Simulation summary

rMS-RPBEl run on SrLaCoH6 (F-43m), (110) surface, 7.7 Å film (remark: doubtful) finished: magnetic moment = 0.22 μB per atom